Calculated properties

PBEsol gives Rh3Si2 [P-3m1] a cell parameter a of 3.967 Å, a c lattice constant of 5.071 Å, a mass per unit volume of 8.768 g/cm^3, an average nearest-neighbor distance of 2.404 Å, a smallest first-neighbour distance of rhodium of 2.379 Å and a longest Rh–X distance (X = first-shell neighbor) of 2.886 Å.
PBE gives a nanosheet of Zn₂In₂O₅ an ionization energy of 8.03 eV.
LDA predicts that a sheet of TiS2 (remark: doubtful) has a WF of 5.96 eV.
HSEsol predicts that antiperovskite Ca3SnO [Pm-3m] (+2.4% shear strain between [001] and [110]) has a calculated band gap of 0.34 eV.
PET-OMat-S (machine-learned potential) gives ordered Sc₀.₆In₀.₂Al₀.₂N [C2/m] a bulk modulus B0 of 198 GPa.
PBE gives HfWO5 [Pmn21] (-1% biaxial strain in the (010) plane) a calculated lowest direct bandgap of 0.971 eV.
r2SCAN predicts that TiWRu₂ [P4/mmm] has a density of states within about 0.2 eV of the Fermi energy of 0.669 states/eV per atom and a ⟨vF⟩ of 4.640 10⁵ m/s.
PBE predicts that ordered CdS₀.₅Se₀.₅ [Pmc2₁] (Pmc21 site ordering, fraction of unlike pairs = 67%) has a cell volume per atom of 27.8 Å^3/atom.
PBEsol gives Fe₂CoPd [P4/mmm] ((001) plane strained biaxially by -1.5%) a cell volume per atom of 12.1 Å^3/atom.
PBE gives ordered In₀.₂₅Ga₀.₂₅Al₀.₅Sb [Pmm2] (remark: doubtful: it includes the strain energy of another functional's geometry) a ΔEf of -0.14 eV per atom.
r2SCAN predicts that CSi7 [P-43m] has a density of states within about 0.2 eV of the Fermi energy of 0.035 states/eV per atom, a shear modulus (VRH average) of 82.81 GPa, a Young's modulus (Voigt–Reuss–Hill average) of 199.8 GPa, an elastic stiffness coefficient c11 of 198.4 GPa, an elastic stiffness coefficient c12 of 70.95 GPa and an elastic stiffness coefficient c44 of 98.65 GPa.
LAK predicts that MoCoCdAl₉ [P6̄m2] (remark: doubtful: the average over energy may be far from the value at the Fermi level itself, and can even change the other way) has a density of states within about 0.4 eV of the Fermi energy of 0.416 states/eV per atom.
LDA predicts that ordered CuIn₀.₅Ga₀.₅O₂ [C2/m] (+2% uniaxial strain parallel to [001]) (remark: doubtful) has a hole effective mass (harmonic mean over directions) of 2.293 mₑ.
AM05 predicts that TiGe [F4̄3m] (remark: without LO-TO splitting) has a highest phonon wavenumber at q = 0 (without LO–TO splitting) of 243 cm-1.
PBE predicts that Mg2AuCu3 [R-3m] has a cell parameter a of 4.999 Å, a c lattice constant of 13.07 Å, a mass per unit volume of 7.683 g/cm^3, an average nearest-neighbor distance of 2.667 Å, a smallest first-neighbour distance of gold of 2.613 Å and a longest Au–X distance (X = first-shell neighbor) of 2.944 Å.
PBEsol gives ScPb₂TaO₆ [P4/mmm] a ΔEf of -2.37 eV per atom.